First-principles data

Formula  Space group  System  Functional  Strain energy [meV atom⁻¹]  Uniaxial stress σ (positive in tension) [GPa]
HgCs2GeSe4  I-42m  -3.6% uniaxial deformation along [110], cell otherwise fixed  PBEsol  3.759  -1.103